Simulation summary

monoclinic intermetallic WNi₂RhPt (No. 11) / r2SCAN meta-GGA / real part of the dielectric constant at a wavelength of 633 nm 4.3 / dielectric loss factor ε″ at 633 nm wavelength 37
tetragonal silver telluride (Ag₂Te) (No. 129) / HSE06 hybrid DFT / calculated bandgap energy 0.0 eV [experiment: Ag2Te (P21/c): band gap = 0.06 eV (bulk)]
cubic barium magnesium ruthenium oxide (Ba₂MgRuO₆) (No. 225) / r2SCAN meta-GGA / ε_2 at 3 eV excluding the intraband (Drude) term 4.2 / ε_2 at 5 eV excluding the intraband (Drude) term 1.1
Y2CoPtAl4 (Amm2) / r2SCAN meta-GGA / occupation n_3p per Al atom 2.3 / centroid of the occupied Al 3p PDOS (E_F = 0) -2.89 eV
hexagonal intermetallic CaScMg₆ (No. 187) / r2SCAN meta-GGA / magnitude of C_Q(Sc) 7.88 MHz / highest Sc NQR frequency 1.69 MHz
rhombohedral rubidium potassium americium chloride (Rb₂KAmCl₆) (No. 166) / r2SCAN+rVV10 / electron band mass 24.00 mₑ
monoclinic potassium niobium bromide (K₂Nb₃Br₉) (No. 12) / r2SCAN+rVV10 / occupation n_3p per K atom 6.0 / occupied K 3p band center relative to the valence band maximum -13.64 eV / occupation n_4d per Nb atom 4.0 / occupied Nb 4d band center relative to the valence band maximum -2.78 eV / occupation n_4p per Br atom 5.4 / occupied Br 4p band center relative to the valence band maximum -3.50 eV
rhombohedral sodium lithium bismuth bromide (Na₂LiBiBr₆) (No. 146) / r2SCAN+rVV10 / calculated bandgap energy 3.8 eV
cubic intermetallic MgAl₂ (No. 227) / r2SCAN meta-GGA / K_0 69 GPa
triclinic cadmium bismuth antimonide (CdBiSb) (No. 2) / r2SCAN+rVV10 / perceptual lightness L* 85 / CIELAB a* (+ red, − green) 0.00 / CIE 1976 b* coordinate 1 / CIELAB chroma C* 1
EuYRh2B2N2 (P4mm) / r2SCAN meta-GGA / volume 13 A^3/atom
rhombohedral lanthanum copper fluoride (LaCuF₆) (No. 166) / r2SCAN shifted to the HSE06 gap / RI at 589 nm (polarization ⊥ c) 1.77 / refractive index n_c at 589 nm 1.90